Calculated properties

Au3TaS2Te2 in Cmm2, -1.6% biaxial strain in the (010) plane
functional: DFT-LDA
average volume per atom: 25.9 Å³/atom

AlGaMg3O6 in R3m
functional: MACE-MPA-0 (machine-learned potential)
formation energy: -2.59 eV/atom